α-Al2O3 in No. 167, Au replacing Al, charge +2, atom: Al with 6 O at 1.80 to 2.10 Å, 2.8 Å from the defect by r2SCAN → ground-state Bader charge of Al 2.50 e, change in Al Bader charge relative to the perfect crystal -0.01 e